Simulation summary

formula  case  theory  remark  result
gas-phase reaction [AlH2Cl]2 → 2 AlH2Cl  -  a collision-limit estimate on ωB97M(2)//PBE0-D3(BJ)  not checked against measurements  upper limit of log10 k∞ (k∞ in s⁻¹) at 200 °C 3.9; upper limit of log10 k∞ (k∞ in s⁻¹) at 300 °C 6.2; upper limit of log10 k∞ (k∞ in s⁻¹) at 400 °C 7.8
gas-phase dissociative electron attachment e⁻ + BHMeCl → BHMe + Cl⁻  -  ωB97M-V//ωB97X-D3(BJ)  not checked against measurements  thermochemical threshold at 0 K 1.84 eV
amorphous HfO₂ with 6.7 F/nm²  top Hf atom (originally bonded to 5 F and 1 O) carrying 2 CO, surface area of 1.19 nm² per cell  r2SCAN+rVV10  a state may be metastable; one patch of a glass that a learned potential made; the surface is metastable, as it has a lower form  Bader net atomic charge (NAC) of Hf 2.69 e; Σq_Bader over the ligands 0.07 e; outward relaxation of the Hf atom -0.96 Å; minimum bond length of the Hf atom to the surface 1.93 Å; number of bonds anchoring the hafnium atom to the surface that remain 5
F-terminated Ge(100)-(2×1) (one F per dimer atom)  etch step (*Ge)2(*GeF)GeF + HF(g) → (*Ge)2GeF2 + *GeHF (HF breaking the Ge-Ge dimer bond), simulation cell of 1.28 nm²  r2SCAN+rVV10  -  bond length d_Ge–F in the product for the bond formed in the reaction 1.77 Å; bond length d_Ge–H in the product for the bond formed in the reaction 1.52 Å